Computed values

When YBi2Cu2O4Se2 (I4/mmm) is calculated with DFT (r2SCAN), the Im ε<sub>inter</sub> at ħω = 0.5 eV is 15, the Im ε<sub>inter</sub> at ħω = 0.75 eV is 3.6, the Im ε<sub>inter</sub> at ħω = 1 eV is 0.34, the Im ε<sub>inter</sub> at ħω = 1.25 eV is 0.38, the Im ε<sub>inter</sub> at ħω = 1.5 eV is 0.30 and the Im ε<sub>inter</sub> at ħω = 2 eV is 1.9.
When Al(H2PO2)3 (C2/c) is calculated with DFT (r2SCAN), the NN H–P separation is 1.41 Å, the NN P–O separation is 1.51 Å and the NN Al–O separation is 1.88 Å.